- hexagonal Ru in P6₃/mmc, hexagonal, substitutional Mo on the Ru site at the maximum of the generalized stacking fault energy (GSFE) curve for 1/3[11̄00] slip on the (0001) plane: RPBE on r2SCAN geometries (remark: not checked against measurements; the reference site may not be converged) segregation energy at the site closest to the fault plane (negative = bound) -0.071 eV